{"formula": "4H-SiC", "sg": "P63mc", "case": "O on C's site next to interstitial H, on the quasi-cubic site of C, net spin 0 μB at charge +1 and 1 μB at charge 0, in a metastable form at charge +1", "xc": "HISS", "remark": "such values missed their lab check", "ΔE_rel at q = +1, initial geometry q = 0 [eV]": 0.55, "S (q = +1, from the q = 0 geometry)": 11, "effective phonon energy ħΩ in charge state +1, along the +1/0 configuration coordinate [meV]": 46, "ΔE_rel at q = 0, initial geometry q = +1 [eV]": 0.49, "S (q = 0, from the q = +1 geometry)": 9.6, "effective phonon energy ħΩ in charge state 0, along the +1/0 configuration coordinate [meV]": 45}
{"formula": "(10-14) surface of CoCl2", "case": "ligand transfer Cl* + CF3COOH → CF3COO* + HCl, which hands CF3COO to a top Co atom (originally bonded to 5 Cl), surface unit cell of 1.49 nm²", "xc": "r2SCAN+rVV10", "remark": "not checked against measurements", "adsorption energy of the unreacted molecule (negative = exothermic) [eV]": -0.87, "ΔE_r from isolated reactants to desorbed products [eV]": 0.25, "reaction energy with products still adsorbed, relative to the separated reactants [eV]": -0.10, "desorption energy of the volatile product [eV]": 0.35, "ΔE_r between separated reactants and separated products, surface in its lowest-lying structure found [eV]": 0.13}
{"formula": "initially bare NbN(100) in which 5.2 N per nm² have been substituted by O", "case": "surface unit cell of 0.78 nm²", "xc": "r2SCAN+rVV10", "remark": "from a provisional projection; the slab may be too thin", "bond-averaged O-Nb ICOHP for added O atoms with Nb coordination number 1 [eV]": -12.29, "avg. O-Nb bond order from ICOBI, added O on 1 Nb": 2.07}
{"formula": "LaAlO3 glass", "case": "reaction Al-O + H2S → Al-SH + H-O of one molecule with one Al-O bond, at one 1.73 Å bond of the attacked AlO4 unit, selected for low transition-state energy, the leaving O bound to 2 Al and 1 La at 114° and 138° from the bond", "xc": "r2SCAN+rVV10", "remark": "a learned potential made the glass; other bonds change too; includes a lasting rearrangement of the glass", "zero-point shift in the energy of the molecular precursor state at the bond (free gas and empty glass as reference) [eV]": 0.10}
{"formula": "wurtzite ZnO", "sg": "P63mc", "case": "Cu on Zn's site next to N on O's site, charge -1, spin 1/2, about C3v symmetry, nucleus: O with 3 Zn at 1.95 Å and 1 Cu at 2.04 Å, 2.04 Å from the atom with the most spin, mean of 3 alike", "xc": "PBEsol on HSE06 geometries", "a_iso(¹⁷O) [MHz]": -8.79, "anisotropic ¹⁷O hyperfine coupling constant b (A∥ = a + 2b) [MHz]": -6.31, "¹⁷O quadrupolar coupling constant C_Q [MHz]": 0.76, "atomic spin population (Voronoi partitioning) [electrons]": 0.038}
{"formula": "Si0.5Ge0.5(100)-(2×1):Cl with one Cl per dimer atom", "case": "O atom (bonded to Ru, and to Si of the surface; one of 2 alike) of intact adsorbed RuO4, coverage 0.82 × 10¹⁴ cm⁻²", "xc": "PBEsol ΔSCF on r2SCAN+rVV10 geometries", "remark": "not checked against measurements; one random arrangement of the alloy; at best metastable, as a reacted form is lower; a bond of the surface opens; less sure, as electrons probably drifted into a level that the hole pulls down", "ΔBE(O 1s) vs. O bonded to Ru in RuO4(g) [eV]": -2.73}
{"formula": "β-Si3N4(0001) with 6.0 NH2/nm² and 6.0 NH/nm²", "case": "band of the rock of NH2 bonded to Si (mixed with the bend of NH bonded to two Si; the lower in wavenumber of 2 such; one mode per cell) at the reacting site before the step N-MoF5* + NH3 → N-MoF4(NH2)* + HF (earlier: MoF6 binds at N-H and loses F as HF; one surface proton had also moved), 1.5 nm² supercell", "xc": "PBEsol", "remark": "not checked against measurements; rough, from few k-points", "in-plane IR intensity per cell (x + y) [km/mol]": 150}
{"formula": "tetragonal polymorph of Hf0.5Zr0.5O2 (P42/nmc) with 3.12% of its cation sites taken by Sc and 3.12% by P", "case": "cell and ions relaxed to zero stress, single Hf15Zr15ScPO64 SQS cell", "xc": "LDA", "remark": "the same calculation in r2SCAN+rVV10 missed its lab check", "energy difference from the polar Pca2_1 phase, E − E(Pca2_1) [meV per formula unit]": -31.8}
{"formula": "monolayer of MoS2", "case": "one impact of a neutral 25 eV Kr atom, incident along the normal, on a line that passes 1.44 Å from S at the top and 1.89 Å from S at the top, slab at 0 K, at the moment of the greatest force on the projectile", "xc": "HSE06 on r2SCAN geometries", "remark": "not checked against measurements; one trajectory, not a mean", "PE vs. resting slab + distant projectile [eV]": 9.67}
{"formula": "clean NiAl(110)", "case": "C atom (bonded to H and 2 C; one of 3 alike) of intact adsorbed pyridine, coverage 1.08 × 10¹⁴ cm⁻²", "xc": "RPBE ΔSCF on r2SCAN+rVV10 geometries", "remark": "not checked against measurements; a charge-transfer final state, so the main line may lie higher", "core-level C 1s binding-energy shift (relative to C bonded to H and 2 C in gaseous pyridine, a mean over 3 such atoms, after adding the adsorbate-free surface's work function) [eV]": -1.09}
{"formula": "V_O–F complex near the m-HfO2(001)/a-SiO2 interface", "case": "0.8 Å from interface 2, on the monoclinic HfO2 side", "xc": "TASK", "remark": "one site in one model; shallow levels aren't counted; includes a wider rearrangement of the stack", "equilibrium defect charge state for E_F at the monoclinic HfO2 VBM [e]": 1, "lowest-formation-energy charge state for E_F at the conduction band edge of m-HfO2 [e]": -1}
{"formula": "W(110), with half a layer of O in threefold hollows (2×1)", "case": "band of the antisymmetric N-C stretch of CH3 bonded to N (mixed with the rock of CH3 bonded to N; one mode per cell) at the reacting site after the step SiMe3(NMe2) → SiMe3* + NMe2*, 1.1 nm² cell", "xc": "PBEsol", "remark": "the product may have lower forms", "average length of the bonds undergoing the stretching vibration [Å]": 1.462}
{"formula": "gas-phase reaction Ru(cyclo[CHCHCHCHN])(EtCp) + Si(CH3)(OSiH3)3 → Ru(cyclo[CHCHCHCHN])(CH3) + Si(OSiH3)3(cyclo[C(CH2CH3)CHCHCHCH])", "case": "second reactant: a molecular model of a methyl; surface modeled: a low-k organosilicate", "xc": "ωB97M-V//ωB97X-D3(BJ)", "remark": "not checked against measurements", "298 K enthalpy of the transition structure for elementary step 2 of 2 on the singlet PES relative to infinitely separated reactants [kJ/mol]": 301.9}
{"formula": "bixbyite Y2O3", "case": "substitutional aluminum impurity at the yttrium site, charge -1, spin 1/2, on the Y site with 6 O at a mean 2.28 Å, about C1 symmetry, nucleus: O with 4 Y at 2.21 to 2.28 Å, 4.14 Å from the atom with the most spin", "xc": "PBEsol on HSE06 geometries", "remark": "the sign means little, as η is near 1", "¹⁷O quadrupolar coupling constant C_Q [MHz]": -0.83}
{"formula": "Os", "sg": "P63/mmc, No. 194", "case": "vacancy-mediated indium diffusion, on the Os sublattice, in a pair with one Os vacancy", "xc": "PBEsol on r2SCAN geometries", "remark": "not checked against measurements", "migration energy in the (001) plane [eV]": 3.38, "upper bound on the migration barrier for three-dimensional diffusion [eV]": 3.54, "energy of the highest solute–vacancy exchange transition state above the lowest-energy solute–vacancy pair [eV]": 1.17, "solute–vacancy binding energy (positive = attractive) [eV]": 0.79}
{"formula": "reaction SiHCl3* → SiHCl2* + Cl* on Si-terminated tetragonal MoSi2(112) precovered with 3.6 (Cp) per nm²", "case": "1.65 nm² surface supercell", "xc": "r2SCAN+rVV10//rev-vdW-DF2", "remark": "the same calculation in rev-vdW-DF2 missed its lab check on clean surfaces' barriers; the layer rearranges into a higher form than its reference, and a lower one may exist; the barrier may be too high, as the path starts above the reactants' lowest state; the search may have missed a lower arrangement of the layer; DFT didn't follow the whole path", "E_a,rev (from separately adsorbed products) [eV]": 1.80}
{"formula": "SOCl2 on Ir(111) with one fcc-hollow O per four surface Ir atoms in a (2×2) arrangement", "case": "molecularly adsorbed at 0.98 per nm²", "xc": "r2SCAN+rVV10", "remark": "not checked against measurements; at best metastable, as a reacted form is lower in r2SCAN+rVV10", "ΔE_ads (negative means binding) [eV]": -1.41}
{"formula": "substitutionally Ce-doped Zn2SnO4 (P4122) (25% of Sn sites, 3.1×10²¹ cm⁻³)", "case": "periodically repeated neutral dopants, lattice constants fixed at the undoped r2SCAN values, no SOC", "xc": "TASK on r2SCAN geometries", "remark": "not checked against measurements", "conduction band velocity normalized to the undoped band's at the level one electron per dopant would reach (corrected for the dopant array's band folding)": 1.09, "unfolded conduction-band spectral weight at the Fermi level expected for one electron per dopant [%]": 83, "Ce-projected weight of the conduction band at the E_F expected for one electron per dopant [%]": 1.4, "projected weight of the undoped conduction band on the atom to be replaced, at the level one electron per dopant would reach [%]": 6.4}
{"formula": "monoclinic ZrO2", "sg": "P21/c, No. 14", "case": "complex formed by a substitutional scandium impurity at the zirconium site and a substitutional nitrogen impurity at the oxygen site, charge -1, spin 1/2, on the O site with 4 Zr at a mean 2.21 Å, about C1 symmetry, nucleus: O with 4 Zr at 2.14 to 2.32 Å, 2.63 Å from the atom with the most spin", "xc": "HSE06", "remark": "this charge is never the stable one", "p-orbital spin population in the atom's PAW sphere [electrons]": 0.020}
{"formula": "α-cristobalite SiO2(101) with 4.9 Cl per nm²", "case": "etch step (*O)SiCl3 + HCl(g) + H2O(g) → *OH + H2O(g) + SiCl4(g) (HCl breaking the last Si-O back bond, with H2O as the proton's relay; once the site has reacted with 2 HCl), 1.63 nm² cell", "xc": "transition-state theory on HSE06-D3(BJ)//r2SCAN+rVV10 with a ωB97M-V cluster correction", "remark": "r2SCAN+rVV10 missed its lab check on barriers", "log10 of the forward rate constant (s⁻¹) at 25 °C, starting from the adsorbed reactant": -17.4, "log10 of the forward rate constant (s⁻¹) at 250 °C, starting from the adsorbed reactant": -5.4, "log10 of the forward rate constant (s⁻¹) at 600 °C, starting from the adsorbed reactant": 0.8}
{"formula": "dissociation of N(CH3)2* into CH3NCH2* and H* on the Si-terminated NbSi2(10-12) surface precovered with 13.7 Si atoms/nm²", "case": "1.53 nm² surface supercell", "xc": "harmonic transition-state theory on r2SCAN+rVV10//rev-vdW-DF2", "remark": "the same calculation in rev-vdW-DF2 missed its lab check on clean surfaces' barriers; the surface itself rearranges; the layer rearranges into a lower form than its reference; the layer has a lower arrangement that the search missed", "log10 of the site-normalized backward rate constant in s⁻¹ at unit coverages, 300 °C": 1.7}
{"formula": "cluster of 2 Nb atoms on the bare TiC(100) surface", "case": "most stable structure located, not reacted with the substrate", "xc": "PBEsol", "remark": "the same calculation in r2SCAN+rVV10 missed its lab check; the program warned about an electronic state", "cohesive energy per atom of the adsorbed cluster, including its bonding to the surface, vs. free atoms (positive = bound) [eV]": 5.91}
{"formula": "tetragonal TiSrO3", "case": "substitutional manganese impurity at the titanium site, charge -1, spin 2, about C1 symmetry, nucleus: Ti with 6 O at 1.83 to 2.04 Å, 3.91 Å from the atom with the most spin", "xc": "PBEsol on HSE06 geometries", "remark": "hardly checked against measurements for such a metal; some of the distortion may be the host's own", "⁴⁷Ti Fermi contact term a_iso [MHz]": -0.81, "axial component of the ⁴⁷Ti hyperfine tensor, (A∥ − a_iso)/2 [MHz]": -0.30}
{"formula": "amorphous In-Ga oxide (In:Ga = 1:2)", "case": "O atom (bonded to 2 In and 1 Ga at 1.81 to 2.22 Å), defect-free, quenched sample 6", "xc": "HSE06 on r2SCAN geometries", "remark": "such values missed their lab check; a learned potential made the glass", "¹⁷O NMR quadrupolar coupling parameter C_Q [MHz]": 5.76}